Simulation summary

amorphous InGaZnO4 with a low mass density of 5.53 g cm⁻³, In atom (with a share of the trapped electrons; neighbours O at 2.11, 2.14, 2.21, 2.24 and 2.34 Å; nearest metal In at 3.03 Å; 4.46 Å from the defect) at interstitial H (charge -1; as a hydroxyl; nearest metals Ga at 2.4 Å, In at 2.8 Å, In at 2.8 Å, Ga at 2.9 Å and Zn at 2.9 Å); DFT (r2SCAN) (remark: such values missed their lab check, which had only other elements; a learned potential made the glass; it may ionize in a larger cell; metals trap two of the electrons, and in HSE06 such forms are almost never as stable as charge +1; includes a lasting rearrangement of the glass); QCC C_Q for In-115: 148 MHz; quadrupolar asymmetry: 0.32